## amorphous In-Ga-Zn-O (In:Ga:Zn = 2:3:1), O atom (bonded to 1 In and 2 Ga; 3.45 Å from the defect) at an O vacancy (charge 0; the missing O was bonded to 3 In; nearest metals In at 1.4 Å, In at 2.1 Å, In at 2.2 Å, Ga at 3.1 Å and Zn at 3.3 Å)
HSE06 on r2SCAN geometries results
remark: such values missed their lab check; a learned potential made the glass
¹⁷O quadrupolar coupling constant C_Q: 4.30 MHz

## amorphous Ga-Zn mixed oxide with a molar Ga-to-Zn ratio of 2:1, O atom (bonded to 2 Ga and 2 Zn at 1.86 to 2.07 Å), non-defective cell, melt-quench realization 3
r2SCAN with semicore states results
remark: such values missed their lab check; a learned potential made the glass
¹⁷O quadrupolar coupling constant C_Q: -2.53 MHz